First-principles data

Rb2GeAs2 (Ibam), neutral As vacancy, 30-atom cell, from the pure elements by HSE06 (remark: doubtful: it includes the strain energy of another functional's geometry) => defect formation energy 1.83 eV
Ni2CuAl4 (R-3m, rhombohedral) by rMS-RPBEl (remark: doubtful: it includes the strain energy of another functional's geometry) => heat of formation -0.49 eV/atom
BaUTe4 (C2/m) by MACE-MPA-0 (machine-learned potential) => heat of formation -0.97 eV/atom
Hf2PdCu2 (P4/mbm), (101) surface, 12.3 Å film by vdW-DF3-opt2 => computed bandgap 0.00 eV
Ti5Ge3 (P63/mcm, hexagonal), strontium-on-titanium substitution (Sr_Ti) (15-fold site), 1 in 20 by r²SCAN+SOC => average DOS within approximately ±0.4 eV of the Fermi level 0.692 states/eV per atom
MgZn3Se3Te (P3m1, trigonal), neutral magnesium self-interstitial (Mg_i), 32-atom cell by r2SCAN => computed largest spacing between adjacent energy levels near the Fermi level 0.734 eV, computed occupied-unoccupied gap 0.734 eV
Hg3S2Se (P3m1, trigonal), (11-20)-oriented surface, 6.3 Å film by HSEsol+SOC => ionisation energy 6.01 eV
Au3Sn4 (C2/m, monoclinic) by PBEsol => Debye temperature from elastic constants 149.6 K
Ba4CaTe5, (11-20) film, about 10 Å thick ({110} on the underlying cubic axes), with Sr for the outermost Ba by HSE06 => computed bandgap 2.34 eV
Li4Sr4BiSb3 (I4mm) by r²SCAN+rVV10 (remark: doubtful: it includes the strain energy of another functional's geometry) => energy relative to the composition-weighted average of LiSrBi and LiSrSb in their P4/nmm forms 1.315 meV/atom
EuZn2Sn2 (P4/nmm, tetragonal), neutral europium-on-zinc antisite defect (Eu_Zn) (5-fold site), 30-atom cell, from the pure elements by PET-OMat-S (machine-learned potential) => defect formation energy 1.17 eV
BaLaTi2O5 (P4/mmm, tetragonal), hafnium-on-barium substitution (Hf_Ba), 1 in 4 by PBEsol => substitutional energy 4.22 eV